DFT results

tetragonal B₂PAs (I-42d, #122), tin replacing arsenic (SnAs), 1 of 10 replaced / r2SCAN / cell length a: 4.685 angstrom / c lattice constant: 9.329 angstrom / average bond length at the dopant site (4 nearest neighbors): 2.214 angstrom / change in average atomic volume: 1.355 %
hexagonal KZnAs (P-6m2, #187), silicon replacing arsenic (SiAs), 1 of 12 replaced / r2SCAN / cell length a: 4.189 angstrom / c lattice constant: 5.220 angstrom / average bond length at the dopant site (3 nearest neighbors): 2.352 angstrom / change in average atomic volume: 0.220 %